Calculated properties

At the r2SCAN+rVV10 level, ZrAsTe in #71 shows an elongation of the equilibrium shape of 1.22, a flatness of the equilibrium shape of 1.84, a share of the equilibrium shape on its main form of face of 64 %, a mean surface energy of the equilibrium shape of 0.70 J/m², a formation energy of a 5 nm particle of -0.884 eV per atom and a sphericity of the equilibrium shape of 0.80.

According to r2SCAN+rVV10, SbTe in #164 has an elongation of the equilibrium shape of 1, a flatness of the equilibrium shape of 2.319, a share of the equilibrium shape on its main form of face of 53 %, a mean surface energy of the equilibrium shape of 0.29 J/m² and a formation energy of a 5 nm particle of -0.018 eV per atom.

At the r2SCAN+rVV10 level, Hf3N in #167 shows an elongation of the equilibrium shape of 1.06, a flatness of the equilibrium shape of 1, a mean surface energy of the equilibrium shape of 2.409 J/m², a formation energy of a 5 nm particle of -0.743 eV per atom and a sphericity of the equilibrium shape of 0.95.

According to r2SCAN+rVV10, La5CS4 in I4/m has an elongation of the equilibrium shape of 1, a flatness of the equilibrium shape of 1.043, a share of the equilibrium shape on its main form of face of 55 %, a mean surface energy of the equilibrium shape of 0.83 J/m², a formation energy of a 5 nm particle of -1.850 eV per atom and a sphericity of the equilibrium shape of 0.83.

According to r²SCAN, Y4As3S in #139 has an elongation of the equilibrium shape of 1.05, a flatness of the equilibrium shape of 1, a mean surface energy of the equilibrium shape of 0.725 J/m², a formation energy of a 5 nm particle of -1.809 eV per atom and a sphericity of the equilibrium shape of 0.81.

At the r²SCAN level, YZr2Sn in #63 shows an elongation of the equilibrium shape of 1.01, a flatness of the equilibrium shape of 1.72, a share of the equilibrium shape on its main form of face of 40 %, a mean surface energy of the equilibrium shape of 1.20 J/m², a formation energy of a 5 nm particle of -0.276 eV per atom and a sphericity of the equilibrium shape of 0.87.

According to r²SCAN, Fe8Co in #139 has an elongation of the equilibrium shape of 1, a flatness of the equilibrium shape of 1.01, a mean surface energy of the equilibrium shape of 2.62 J/m², a formation energy of a 5 nm particle of 0.177 eV per atom and a sphericity of the equilibrium shape of 0.97.

According to r2SCAN+U+rVV10, Mn3In2Cl8 in #12 has an elongation of the equilibrium shape of 1.106, a flatness of the equilibrium shape of 2.02, a share of the equilibrium shape on its main form of face of 44 %, a mean surface energy of the equilibrium shape of 0.18 J/m², a formation energy of a 5 nm particle of -1.352 eV per atom and a sphericity of the equilibrium shape of 0.85.

At the r²SCAN level, Nb4InC2As in #187 shows an elongation of the equilibrium shape of 1, a flatness of the equilibrium shape of 1.03, a share of the equilibrium shape on its main form of face of 46 %, a mean surface energy of the equilibrium shape of 1.91 J/m², a formation energy of a 5 nm particle of -0.402 eV per atom and a sphericity of the equilibrium shape of 0.94.

At the r²SCAN level, Zr3SnO8 in #215 shows an elongation of the equilibrium shape of 1, a flatness of the equilibrium shape of 1, a share of the equilibrium shape on its main form of face of 57 %, a mean surface energy of the equilibrium shape of 1.35 J/m², a formation energy of a 5 nm particle of -3.105 eV per atom and a sphericity of the equilibrium shape of 0.944.

At the r2SCAN+rVV10 level, CeHoSi in #139 shows an elongation of the equilibrium shape of 1, a flatness of the equilibrium shape of 1.03, a mean surface energy of the equilibrium shape of 1.25 J/m², a formation energy of a 5 nm particle of -0.426 eV per atom, a sphericity of the equilibrium shape of 0.92 and a share of the equilibrium shape on {001} of 21.4 %.

According to r2SCAN+rVV10, Sm2Au2Cd in #127 has an elongation of the equilibrium shape of 1, a flatness of the equilibrium shape of 1.04, a share of the equilibrium shape on its main form of face of 35 %, a mean surface energy of the equilibrium shape of 1.23 J/m², a formation energy of a 5 nm particle of -0.573 eV per atom and a sphericity of the equilibrium shape of 0.96.

According to r²SCAN, scheelite SrWO4 has an elongation of the equilibrium shape of 1, a flatness of the equilibrium shape of 1.18, a share of the equilibrium shape on its main form of face of 38 %, a mean surface energy of the equilibrium shape of 0.63 J/m², a formation energy of a 5 nm particle of -2.816 eV per atom and a sphericity of the equilibrium shape of 0.94.

According to r²SCAN, CaYRh4 in F-43m has an elongation of the equilibrium shape of 1, a flatness of the equilibrium shape of 1, a mean surface energy of the equilibrium shape of 1.77 J/m², a formation energy of a 5 nm particle of -0.390 eV per atom and a sphericity of the equilibrium shape of 0.98.

According to r2SCAN+rVV10, PbTe2 in I4/mcm has an elongation of the equilibrium shape of 1, a flatness of the equilibrium shape of 1.18, a share of the equilibrium shape on its main form of face of 57 %, a mean surface energy of the equilibrium shape of 0.36 J/m², a formation energy of a 5 nm particle of -0.183 eV per atom and a sphericity of the equilibrium shape of 0.94.

At the r²SCAN level, TaNiSi in #62 shows an elongation of the equilibrium shape of 1.03, a flatness of the equilibrium shape of 1.01, a share of the equilibrium shape on its main form of face of 33 %, a mean surface energy of the equilibrium shape of 2.587 J/m², a formation energy of a 5 nm particle of -0.445 eV per atom and a sphericity of the equilibrium shape of 0.95.

At the r2SCAN+rVV10 level, pyroxene-type BiGaO3 shows an elongation of the equilibrium shape of 1.07, a flatness of the equilibrium shape of 1.02, a share of the equilibrium shape on its main form of face of 23 %, a mean surface energy of the equilibrium shape of 0.87 J/m², a formation energy of a 5 nm particle of -1.646 eV per atom and a sphericity of the equilibrium shape of 0.92.

At the r²SCAN level, Sr5Au2O8 in I4/mmm shows an elongation of the equilibrium shape of 1, a flatness of the equilibrium shape of 1.51, a share of the equilibrium shape on its main form of face of 82 %, a mean surface energy of the equilibrium shape of 0.89 J/m², a formation energy of a 5 nm particle of -2.084 eV per atom and a sphericity of the equilibrium shape of 0.87.

At the r2SCAN+rVV10 level, Dy2PtSn in #11 shows an elongation of the equilibrium shape of 1.06, a flatness of the equilibrium shape of 1.059, a share of the equilibrium shape on its main form of face of 27 %, a mean surface energy of the equilibrium shape of 1.21 J/m², a formation energy of a 5 nm particle of -0.893 eV per atom and a sphericity of the equilibrium shape of 0.91.

At the r2SCAN+rVV10 level, Li2Ag2Zn in R-3m shows an elongation of the equilibrium shape of 1, a flatness of the equilibrium shape of 1.09, a share of the equilibrium shape on its main form of face of 27 %, a mean surface energy of the equilibrium shape of 0.979 J/m², a formation energy of a 5 nm particle of -0.036 eV per atom and a sphericity of the equilibrium shape of 0.96.

At the r²SCAN level, Pt7Ge in #225 (remark: with most of the surface rearranged) shows an elongation of the equilibrium shape of 1, a flatness of the equilibrium shape of 1, a mean surface energy of the equilibrium shape of 1.57 J/m², a formation energy of a 5 nm particle of 0.061 eV per atom and a sphericity of the equilibrium shape of 0.97.

At the r²SCAN level, Zn3Mo2O9 in #11 shows an elongation of the equilibrium shape of 1.07, a flatness of the equilibrium shape of 1.179, a share of the equilibrium shape on its main form of face of 30 %, a mean surface energy of the equilibrium shape of 0.49 J/m², a formation energy of a 5 nm particle of -1.863 eV per atom and a sphericity of the equilibrium shape of 0.86.

At the r2SCAN+rVV10 level, Ho4Te3S4 in C2/m shows an elongation of the equilibrium shape of 1.16, a flatness of the equilibrium shape of 1.239, a share of the equilibrium shape on its main form of face of 46 %, a mean surface energy of the equilibrium shape of 0.63 J/m², a formation energy of a 5 nm particle of -1.847 eV per atom and a sphericity of the equilibrium shape of 0.87.

At the r2SCAN+rVV10 level, Li3Y5S8 in R-3m shows an elongation of the equilibrium shape of 1, a flatness of the equilibrium shape of 1.039, a share of the equilibrium shape on its main form of face of 96 %, a mean surface energy of the equilibrium shape of 0.73 J/m², a formation energy of a 5 nm particle of -2.055 eV per atom and a sphericity of the equilibrium shape of 0.82.

At the r2SCAN+U+rVV10 level, Sc3MoO6 in #148 shows an elongation of the equilibrium shape of 1, a flatness of the equilibrium shape of 1.032, a mean surface energy of the equilibrium shape of 1.71 J/m², a formation energy of a 5 nm particle of -3.264 eV per atom and a sphericity of the equilibrium shape of 0.95.

According to r²SCAN, Sr2NbO4 in #139 has an elongation of the equilibrium shape of 1.04, a flatness of the equilibrium shape of 1, a mean surface energy of the equilibrium shape of 0.90 J/m² and a formation energy of a 5 nm particle of -2.935 eV per atom.

According to r2SCAN+rVV10, In3Se2S2 in #12 has an elongation of the equilibrium shape of 1.23, a flatness of the equilibrium shape of 1.26, a share of the equilibrium shape on its main form of face of 16 %, a mean surface energy of the equilibrium shape of 0.41 J/m², a formation energy of a 5 nm particle of -0.607 eV per atom and a sphericity of the equilibrium shape of 0.93.

According to r²SCAN, Zr5Pt3 in #193 has an elongation of the equilibrium shape of 1, a flatness of the equilibrium shape of 1.17, a share of the equilibrium shape on its main form of face of 23 %, a mean surface energy of the equilibrium shape of 1.80 J/m², a formation energy of a 5 nm particle of -0.630 eV per atom and a sphericity of the equilibrium shape of 0.98.

According to r2SCAN+rVV10, La2NiGa10 in #139 has an elongation of the equilibrium shape of 1.05, a flatness of the equilibrium shape of 1, a share of the equilibrium shape on its main form of face of 37 %, a mean surface energy of the equilibrium shape of 1.105 J/m², a formation energy of a 5 nm particle of -0.393 eV per atom and a sphericity of the equilibrium shape of 0.95.

At the r²SCAN level, Ta3GaC2 in #194 shows an elongation of the equilibrium shape of 1.26, a flatness of the equilibrium shape of 1, a share of the equilibrium shape on its main form of face of 46 %, a mean surface energy of the equilibrium shape of 2.36 J/m², a formation energy of a 5 nm particle of -0.382 eV per atom and a sphericity of the equilibrium shape of 0.92.

According to r²SCAN, NbV5C3 in C2/m has an elongation of the equilibrium shape of 1.01, a flatness of the equilibrium shape of 1.089, a mean surface energy of the equilibrium shape of 2.84 J/m², a formation energy of a 5 nm particle of -0.212 eV per atom and a sphericity of the equilibrium shape of 0.96.

At the r2SCAN+rVV10 level, SrAl2O4 in #5 shows an elongation of the equilibrium shape of 1.09, a flatness of the equilibrium shape of 1.024 and a mean surface energy of the equilibrium shape of 1.59 J/m².